hexagonal-diamond Ge (11-20) (H-terminated 8.0 Å slab) was studied in PW91, where its electron affinity equals 3.38 eV.

Within PBE+D3(BJ), a 2D sheet of WSSe in R3m (2-layer-thick film) (remark: doubtful) is found to have an electron affinity of 3.28 eV.

A sheet of ScSbSTe2 in R3m (1 layer) was studied in LDA (remark: doubtful), where its electron affinity equals 3.41 eV.

The (100) surface of Ga5P2As3 in Imm2 (5.9 Å film) was studied in HSE06@PBE, where its electron affinity equals 4.64 eV.

Within HSEsol, ScCuS2 (11-20) in P3m1 (3.7 Å thick layer) is found to have an electron affinity of 3.33 eV.

When Cs2O (R-3m) is measured, the electron affinity is 0.6 eV (n-type). Within AM05, Cs2O (11-20) in R-3m (10.7 Å thick layer) is found to have an electron affinity of 0.50 eV.

KLaTi2O6 (100) in I-42m (10.9 Å thick layer) was studied in PBEsol, where its electron affinity equals 3.77 eV.

Within PBEsol, BaCdPF (100) in P4/nmm (10.9 Å thick layer) is found to have an electron affinity of 2.70 eV.